First-principles data

At the r2SCAN with HSE06's shift level, amorphous Hf$_{0.4}$Al$_{0.36}$Ti$_{0.24}$O$_{1.82}$ (remark: a learned potential made the glass) shows a theoretical Tauc gap of 4.47 eV and a RI at 633 nm of 2.041.
At the a learned potential level, amorphous Si$_{0.92}$Sr$_{0.08}$O$_{1.92}$ shows a specific mass of 2.389 g/cc, a number density of 66.07 atoms/nm³ and a mean cation coordination number of 4.197.